First-principles data

According to HSE06 hybrid DFT, oxygen-site nitrogen in InGaZnO$_4$ (indium gallium zinc oxide) (P2/m, #10) (cation-ordered phase, lowest-total-energy configuration at each defect charge) (remark: not checked against measurements) has a lowest principal value of the elastic dipole (positive if it expands the crystal) (charge -1, Fermi level at the valence band top) of -0.3 eV, a middle principal value of the elastic dipole (positive if it expands the crystal) (charge -1, Fermi level at the valence band top) of 2.9 eV and a highest principal value of the elastic dipole (positive if it expands the crystal) (charge -1, Fermi level at the valence band top) of 3.5 eV.
At the r2SCAN meta-GGA level, O on N's site next to a vacancy of Al in wurtzite AlN (P63mc) (in its lowest form at each charge) (remark: not checked against measurements) shows a lowest principal value of the elastic dipole (positive if it expands the crystal) (charge -1, Fermi level at the valence band top) of -3.9 eV, a middle principal value of the elastic dipole (positive if it expands the crystal) (charge -1, Fermi level at the valence band top) of 4.8 eV and a highest principal value of the elastic dipole (positive if it expands the crystal) (charge -1, Fermi level at the valence band top) of 9.6 eV.
At the DD-r²SCAN level, oxygen-site fluorine in ferroelectric orthorhombic hafnium(IV) oxide (ground-state configuration in each charge state) (remark: not checked against measurements) shows a lowest principal value of the elastic dipole (positive if it expands the crystal) (charge -1, Fermi level at the valence band top) of -1.7 eV, a middle principal value of the elastic dipole (positive if it expands the crystal) (charge -1, Fermi level at the valence band top) of 4.1 eV and a highest principal value of the elastic dipole (positive if it expands the crystal) (charge -1, Fermi level at the valence band top) of 16.5 eV.
At the DFT (PBEsol) level, titanium-site tungsten in C54-titanium disilicide (remark: not checked against measurements) shows a lowest principal value of the elastic dipole (positive if it expands the crystal) of -3.0 eV, a middle principal value of the elastic dipole (positive if it expands the crystal) of -2.4 eV and a highest principal value of the elastic dipole (positive if it expands the crystal) of -2.3 eV.
At the r2SCAN meta-GGA level, a vacancy on the carbon sublattice in 4H-carborundum (ground-state configuration in each charge state) (remark: not checked against measurements) shows a lowest principal value of the elastic dipole (positive if it expands the crystal) (charge +1, Fermi level at the valence band top) of -4.9 eV, a middle principal value of the elastic dipole (positive if it expands the crystal) (charge +1, Fermi level at the valence band top) of -4.7 eV and a highest principal value of the elastic dipole (positive if it expands the crystal) (charge +1, Fermi level at the valence band top) of 6.1 eV.
At the HSE06 hybrid DFT level, Ga on C's site next to a vacancy of C in C (Fd-3m) (in the lowest form on its migration path) (remark: depends on the cell's size; the same calculation in r2SCAN missed its lab check) shows a lowest principal value of the elastic dipole (positive if it expands the crystal) (charge -2, Fermi level at the valence band top) of -10.7 eV, a middle principal value of the elastic dipole (positive if it expands the crystal) (charge -2, Fermi level at the valence band top) of 27.9 eV and a highest principal value of the elastic dipole (positive if it expands the crystal) (charge -2, Fermi level at the valence band top) of 35.2 eV.
At the DFT (PBEsol) level, the hydrogen interstitial in hafnon (hafnium(IV) silicate) (in the lowest-energy configuration along its migration path) (remark: not checked against measurements) shows a lowest principal value of the elastic dipole (positive if it expands the crystal) (charge -1, Fermi level at the valence band top) of -2.2 eV, a middle principal value of the elastic dipole (positive if it expands the crystal) (charge -1, Fermi level at the valence band top) of 4.0 eV and a highest principal value of the elastic dipole (positive if it expands the crystal) (charge -1, Fermi level at the valence band top) of 13.0 eV.
At the r2SCAN meta-GGA level, aluminum-site yttrium in L12 scandium trialuminide (remark: not checked against measurements) shows a lowest principal value of the elastic dipole (positive if it expands the crystal) of 10.9 eV, a middle principal value of the elastic dipole (positive if it expands the crystal) of 12.3 eV and a highest principal value of the elastic dipole (positive if it expands the crystal) of 12.3 eV.
According to DD-r²SCAN, a pair made of oxygen-site nitrogen and oxygen-site nitrogen in rutile tin(IV) oxide (P4$_2$/mnm, #136) (ground-state configuration in each charge state) (remark: the supercell may bias an open shell's anisotropy; not checked against measurements) has a lowest principal value of the elastic dipole (positive if it expands the crystal) (charge -1, Fermi level at the valence band top) of 7.6 eV, a middle principal value of the elastic dipole (positive if it expands the crystal) (charge -1, Fermi level at the valence band top) of 9.3 eV and a highest principal value of the elastic dipole (positive if it expands the crystal) (charge -1, Fermi level at the valence band top) of 9.6 eV.
According to r2SCAN meta-GGA, the manganese interstitial in zinc blende SiGe (ordered alloy, lowest-energy configuration for each charge state) (remark: the spin is unsure; not checked against measurements) has a lowest principal value of the elastic dipole (positive if it expands the crystal) (charge 0) of 1.8 eV, a middle principal value of the elastic dipole (positive if it expands the crystal) (charge 0) of 1.8 eV and a highest principal value of the elastic dipole (positive if it expands the crystal) (charge 0) of 4.2 eV.
At the HSE06 hybrid DFT level, the carbon interstitial in monoclinic gallium sesquioxide (in the lowest-energy configuration along its migration path) (remark: a rival form or path lies close; not checked against measurements) shows a lowest principal value of the elastic dipole (positive if it expands the crystal) (charge +4, Fermi level at the valence band top) of 10.1 eV, a middle principal value of the elastic dipole (positive if it expands the crystal) (charge +4, Fermi level at the valence band top) of 18.4 eV and a highest principal value of the elastic dipole (positive if it expands the crystal) (charge +4, Fermi level at the valence band top) of 24.7 eV.
At the DFT (PBEsol) level, the arsenic interstitial in Ge (germanium) (in the lowest-energy configuration along its migration path) (remark: a rival form or path lies close; the same calculation in r2SCAN missed its lab check) shows a lowest principal value of the elastic dipole (positive if it expands the crystal) (charge +1, Fermi level at the valence band top) of 9.4 eV, a middle principal value of the elastic dipole (positive if it expands the crystal) (charge +1, Fermi level at the valence band top) of 10.3 eV and a highest principal value of the elastic dipole (positive if it expands the crystal) (charge +1, Fermi level at the valence band top) of 18.1 eV.